compound; space group; case; method; shortest Sn–Ge bond length, q = -1 [Å]; Δr(Sn) from the lattice site, q = -1 [Å]; shortest Sn–Ge bond length, q = -2 [Å]; Δr(Sn) from the lattice site, q = -2 [Å]
ordered GeSe0.75S0.25; #2; Sn_{Se}, ordered compound, not a random alloy, Wyckoff site 2i, 3 × Ge at d_avg = 2.57 Å; HSE; 2.69; 0.13; 2.67; 0.07